Simulation summary

GaBPSb (P3m1), (101̄0) plane strained biaxially by -0.8%
functional: PET-MAD-S 1.6 (machine-learned potential)
lowest optical phonon frequency at Γ (imaginary shown as negative): 83.87 1/cm

gamma-VH₂ (Fm3̄m)
functional: LDA
lowest optical phonon frequency at Γ (imaginary shown as negative): 1226 1/cm

Al3Au (Pm-3m)
functional: EAM (force field)
lowest optical phonon frequency at Γ (imaginary shown as negative): 117.6 1/cm

HfZrTi₂O₈ (Cmm2), ε = +1% along [100], all other strain components zero
functional: PET-MAD-S 1.6 (machine-learned potential)
lowest optical phonon frequency at Γ (imaginary shown as negative): -72.85 1/cm

MgFeSn2H6 (Amm2)
functional: MACE-MPA-0 (machine-learned potential)
lowest optical phonon frequency at Γ (imaginary shown as negative): -419.6 1/cm

ScB₂N₃ (P6₃/mcm), same cell size and shape as AlB₂N₃
functional: LDA
lowest optical phonon frequency at Γ (imaginary shown as negative): -277.1 1/cm

WMoS₄ (P3̄m1), (0001) plane strained biaxially by +0.5%
functional: PBE+D3(BJ)
lowest optical phonon frequency at Γ (imaginary shown as negative): 21.79 1/cm
average ε∞: 12.26
isotropically averaged refractive index n(λ → ∞): 3.502

VS₂ (P3̄m1), (0001) plane strained biaxially by +2.4%
functional: PBE+D3(BJ)
lowest optical phonon frequency at Γ (imaginary shown as negative): 226.4 1/cm